Simulation summary

r2SCAN+rVV10 gives an orthorhombic (Pca2_1) Hf0.5Zr0.5O2(001) ferroelectric capacitor with Ta-terminated TaN(111) electrodes at zero bias (8 cation planes thick, ordered alloy, rock-salt TaN strained to fit the film, abrupt single-domain model, polarization counted from cubic fluorite, with 1/2 H added for each outermost cation at its top interface, polarized toward the top interface, planes counted from the interface that the polarization points away from) (remark: not checked against measurements; an electrode reconstructed) a layer-resolved out-of-plane cation–anion polar shift (cation layer 2) of 0.27 Å, a layer-resolved out-of-plane cation–anion polar shift (cation layer 3) of 0.28 Å, a layer-resolved out-of-plane cation–anion polar shift (cation layer 4) of 0.28 Å, a layer-resolved out-of-plane cation–anion polar shift (cation layer 5) of 0.29 Å, a layer-resolved out-of-plane cation–anion polar shift (cation layer 6) of 0.29 Å and a layer-resolved out-of-plane cation–anion polar shift (cation layer 7) of 0.29 Å.

r2SCAN+rVV10 predicts that a (001)-oriented ferroelectric Hf0.5Zr0.5O2 film (Pca2_1) sandwiched between short-circuited TaC(001) electrodes (thickness 8 cation planes, ordered alloy, rock-salt TaC strained to the film's in-plane lattice, abrupt single-domain, P relative to the cubic fluorite reference, cation planes counted from the interface P points away from) (remark: not checked against measurements; the electrode is strained by up to 5.3%) has a layer-resolved out-of-plane cation–anion polar shift (cation layer 2) of 0.30 Å, a layer-resolved out-of-plane cation–anion polar shift (cation layer 3) of 0.21 Å, a layer-resolved out-of-plane cation–anion polar shift (cation layer 4) of 0.22 Å, a layer-resolved out-of-plane cation–anion polar shift (cation layer 5) of 0.23 Å, a layer-resolved out-of-plane cation–anion polar shift (cation layer 6) of 0.22 Å and a layer-resolved out-of-plane cation–anion polar shift (cation layer 7) of 0.22 Å.

r2SCAN+rVV10 gives a polar Pca2_1 HfO2(001) slab between the (110) faces of two molybdenum electrodes shorted together (8 cation planes thick, bcc Mo strained to fit the film, abrupt single-domain model, polarization counted from cubic fluorite, with 1/2 O added for each outermost cation at its top interface, polarized toward the top interface, planes counted from the interface that the polarization points away from) (remark: not checked against measurements) a layer-resolved out-of-plane cation–anion polar shift (cation layer 2) of 0.26 Å, a layer-resolved out-of-plane cation–anion polar shift (cation layer 3) of 0.28 Å, a layer-resolved out-of-plane cation–anion polar shift (cation layer 4) of 0.28 Å, a layer-resolved out-of-plane cation–anion polar shift (cation layer 5) of 0.28 Å, a layer-resolved out-of-plane cation–anion polar shift (cation layer 6) of 0.28 Å and a layer-resolved out-of-plane cation–anion polar shift (cation layer 7) of 0.28 Å.